Simulation summary

With r2SCAN+rVV10, we obtain for Li adatom on freestanding perfect graphene, biaxially stretched by 2% (where the adatom comes to rest) (remark: the spin state depends on the k-mesh) a Hirshfeld moment of Li of 0.00 μB and a net spin moment of 0.0 μB.